Computed values

tetragonal intermetallic CaY8 (space group I4/mmm), (110) surface plane, 22.6 Å film by HSE06 => calculated band-gap energy 0.0 eV
monoclinic cesium rubidium indium oxide CsRbIn2O2 (space group Cm), (010) surface plane, 5.3 Å film by r2SCAN+D3(BJ)-ATM (remark: doubtful: the cells may differ in a second way, such as a distortion that only some of them made, so their differences needn't come from the stated change) => CBM depth below vacuum 2.1 eV
ordered Mg0.5Zn0.5O, (001)-oriented film, about 12 Å thick ({110} on the underlying cubic axes) by HSE06@PBE => calculated minimum direct band gap 2.889 eV
tetragonal intermetallic TaFePt2 (space group I4/mmm), neutral Ta vacancy (VTa), 36-atom cell by PBEsol+DMFT => largest long-lived d-shell local moment in the paramagnetic state 2.495 μB, maximum instantaneous local moment of a d shell 2.705 μB
In2Se5 (space group C2/m) by rev-vdW-DF2 => CBM effective mass 0.18 m_e
cubic intermetallic IrPdCuGa (space group F-43m), (110) surface plane, 10.6 Å film by PET-OMat-S (machine-learned potential) => surface formation energy 1.5 J m⁻²
tetragonal C4CaO4 (space group I41/amd), (110) surface plane, 9.7 Å film by HISS => calculated band-gap energy 5.8 eV
cubic intermetallic Rh7Al (space group Fm-3m), Au substitutional on Rh (AuRh) (next to 2 Al and 10 Rh), 1 in 28 by r2SCAN+SOC (remark: doubtful) => ΔE_sub 0.6 eV